With r2SCAN meta-GGA, we obtain for Ni diffusion along the Σ5 (001) twist grain boundary in fcc Cu (remark: this method missed its lab check) a substitutional nickel energy relative to the most stable nickel state there of 0.00 eV and a substitutional nickel–copper vacancy pair energy relative to the most stable nickel state there of 0.62 eV.
Calculations on Ni diffusion along the Σ9 (114)[1-10] symmetric tilt grain boundary in bcc W with DFT (PBEsol) (remark: the same calculation in r2SCAN missed its lab check) yield a substitutional nickel energy relative to the most stable nickel state there of 0.00 eV, a substitutional nickel–tungsten vacancy pair energy relative to the most stable nickel state there of 1.75 eV and a ΔE$_{int}$ for Ni (interstitial or interstitialcy, relative to the most stable Ni state there) of 0.07 eV.
With DFT (PBEsol), we obtain for Ni diffusion in bulk fcc Al (remark: the same calculation in r2SCAN missed its lab check) a substitutional nickel energy relative to the most stable nickel state there of 0.00 eV, a substitutional nickel–aluminum vacancy pair energy relative to the most stable nickel state there of 0.74 eV and a ΔE$_{int}$ for Ni (interstitial or interstitialcy, relative to the most stable Ni state there) of 0.83 eV.